Calculations on Pd4CuGa (Cmmm) with r²SCAN yield a L* of 81, an a* value of 2, a colour coordinate b* of 6 and a CIELAB chroma C* of 6.
Calculations on Mg2CuZn (P4/mmm) with r²SCAN yield a L* of 95, an a* value of 0.00, a colour coordinate b* of 2 and a CIELAB chroma C* of 2.
With r²SCAN, we obtain for TaVMn2Fe2Ge2 (P-4m2) a L* of 80, an a* value of 0.00, a colour coordinate b* of 2 and a CIELAB chroma C* of 2.
Calculations on Ir1 La2 Si1 (P21/m, No. 11) with r²SCAN yield a L* of 74, an a* value of -1, a colour coordinate b* of 2 and a CIELAB chroma C* of 2.
With r²SCAN, we obtain for Ag1 Sr2 Zn3 (Cm, No. 8) a L* of 83, an a* value of 0.00, a colour coordinate b* of 0.00 and a CIELAB chroma C* of 0.00.
With r²SCAN, we obtain for Hf1 Ni1 P1 Zr1 (P21/m, No. 11) a L* of 71, an a* value of 4, a colour coordinate b* of 1 and a CIELAB chroma C* of 4.
With r²SCAN, we obtain for Ag2 La1 Y2 (Cmcm, No. 63) a L* of 77, an a* value of 3, a colour coordinate b* of 2 and a CIELAB chroma C* of 4.
Calculations on Pd1 Pt2 Sc4 Zn1 (R-3m, No. 166) with r²SCAN yield a L* of 67, an a* value of 9, a colour coordinate b* of 17 and a CIELAB chroma C* of 19.